First-principles data

Compound; System; Method; Remark; Result
interstitial O at the asymmetric 33.6° grain boundary (-2 -13 5)/(-3 -3 2) (Σ33) in bcc Mo; site ranked 47 of 90 from the most stable by a learned potential, 0.72 solute atoms per nm²; LAK + Landauer transport; the same calculation in r2SCAN missed its lab check on pure metals' clean boundaries; "specific resistance added to the clean boundary's 0.050 fΩ m²; specific resistance 0.937 fΩ m²; mean electron reflection probability (incident from the (-2 -13 5) grain) 52.6 %; mean electron reflection probability (incident from the (-3 -3 2) grain) 52.1 %; Landauer conductance per area 0.5589 ×10¹⁵ S/m²"
bare TiN(100) surface; "reaction MoCl5 → MoCl4* + Cl* at a full inhibitor layer of bis(dimethylamino)dimethylsilane (bound by SiMe2(NMe2)2 → SiC4H12N* + C2H6N*; 1.1 per nm²), less one molecule per cell,, A = 1.78 nm², P = 10 Pa"; transition-state theory on r2SCAN+rVV10; "not checked against measurements; with estimated vibrations"; "Arrhenius activation energy of the reaction from the adsorbed state (400 °C) 0.93 eV; log10 of the prefactor of the reaction from the adsorbed state in s⁻¹ (400 °C) 13.2; log10 of the rate constant of the reaction from the adsorbed state in s⁻¹ (400 °C) 6.3; log10 of the reverse rate constant in s⁻¹ (400 °C) 4.6; log10 of the forward rate per site in s⁻¹, ignoring the reverse reaction (400 °C) 4.1"